BaCaAg2 (P4/mmm) by r2SCAN meta-GGA -> enthalpy of formation -0.25 eV atom⁻¹
ErPS (Pnma) by r2SCAN meta-GGA -> shear modulus 60.0 GPa, Young's modulus 147 GPa, Poisson's ratio (μ) 0.23, D_calc 6.60 g/cm^3, hydrostatic bulk modulus 90.5 GPa, A^U 0.39
UB2C (R-3m) by r2SCAN meta-GGA -> mean Bader charge on uranium atoms 1.78 e, mean Bader charge on boron atoms 0.30 e, mean Bader charge on carbon atoms -2.37 e
Ti3Mn (Cmcm) by r2SCAN meta-GGA -> shortest Ti–Mn distance 2.71 Å, Ti–Ti nearest-neighbor distance 2.74 Å
Rb2CaNp3O12 (C2/m) by r2SCAN meta-GGA -> shortest Np–O distance 1.86 Å, shortest Ca–O distance 2.33 Å, shortest Rb–O distance 3.18 Å
CeCmV2O8 (I-4m2) by r2SCAN+U -> 5d orbital population per Ce atom (occupied states) 1.1, DOS-weighted average of E − E_VBM over occupied Ce 5d states -5.47 eV, 4f orbital population per Ce atom (occupied states) 1.2, DOS-weighted average of E − E_VBM over occupied Ce 4f states -0.39 eV, Cm 6d orbital occupancy per atom 1.1, mean energy of filled Cm 6d states referenced to the top of the valence band -5.46 eV
Nb2Pt3 (Immm) by r2SCAN meta-GGA -> ρλ figure of merit along the worst transport axis 19.2 ×10⁻¹⁶ Ω m²
TlBiP2Se6 (P21/c) by r2SCAN shifted to the HSE06 gap + spin-orbit coupling -> n(589 nm) at 39° from the a axis 3.74, n (λ = 589 nm, E at 15° to c) 3.83, refractive index along the b axis at 589 nm 4.02